LaYCu2In6 [Amm2] by DFT (LDA) (remark: doubtful: it includes the strain energy of another functional's geometry) => energy of mixing from LaCuIn3 and YCuIn3 in the I4mm structure 5.903 meV/atom